Task: estimate the PET-OMAD-S (machine-learned potential) result for kesterite copper zinc tin selenide (I-4) (-2.25% [001] uniaxial strain, lateral dimensions fixed).
Answer: E_strain 2.957 meV per atom and applied uniaxial stress (σ > 0 for tension) -1.890 GPa

Task: estimate the PET-OMat-S (machine-learned potential) result for ordered Ga0.5Al0.5N (P3m1) (under biaxial strain of +1.5% in the (11-20) plane, other dimensions fixed).
Answer: E_strain 6.670 meV per atom and average in-plane stress (tensile positive) 6.219 GPa